Crystal, Space group, Functional, Computed band gap [eV]
AsS3Y3, R3c, DFT-r2SCAN, 1.04
CaMo2N4Ta3, P2_1/m, DFT-PBE, 0.00
Li7Sr2CuN4, Imm2, DD-r2SCANH with spin-orbit coupling, 1.59
Na2O6SnTe, P-31c, DFT-HSE06, 4.28
AlBMg2O5, P2/m, DFT-r2SCAN, 6.19
cubic FLaO, F-43m, DFT-r2SCAN, 5.32
Mo9Re3Y2Zr4, P-3m1, DFT-PBE, 0.00
B19 VPt, Pmma, r2SCAN+rVV10, 0.00
AsBiO4, I4_1/a, DD-r2SCANH with spin-orbit coupling, 4.50
InSe2Y, R-3m, DFT-HSE06, 1.25
NaCl-type SbSc, -, DFT-PBE, 0.00
AlSbO4, I41md, DFT-HSE06, 3.52
TiPd, P4/mmm, r2SCAN+rVV10, 0.00
BaCl4Zn, Pnna, r2SCAN+rVV10, 5.36
AgF7Sn, P-1, r2SCAN+rVV10, 1.60
Ge2Li6O9Sn, C2/m, DFT-HSE06, 5.80
F2Ra2Te, I4/mmm, DFT-HSE06, 3.39
As4ClCsO6, P6/mmm, vdW-DF3-opt2, 3.24
Ti2Hg2O, P-3m1, DFT-r2SCAN, 0.00
La5Ni2Ir3, Immm, r2SCAN+rVV10, 0.00
B8Nb7S8Ti, R3m, DFT-r2SCAN, 0.00
BClO3Si, Cc, r2SCAN+rVV10, 6.75
Ba2SSe2, I4_1md, DFT-HSE06, 1.56
BaK2O2, P-3m1, r2SCAN+rVV10, 2.76
Au3LaO6, R-3m, DFT-HSE06, 2.72
K3TeCl, Pnma, r2SCAN+rVV10, 2.37
As6O25Si4Sn, R-3, DD-r2SCANH with spin-orbit coupling, 7.80
K3O8ScV2, P-3m1, DFT-r2SCAN, 3.52
Ca2H2Te, P-3m1, DFT-HSE06, 2.05
F2N2O2Th3, P-3m1, DFT-HSE06, 3.71
CsSe6Ta3, P31m, DFT-PBE, 0.00
BaF4Tl2, I4/mmm, DFT-HSE06, 4.05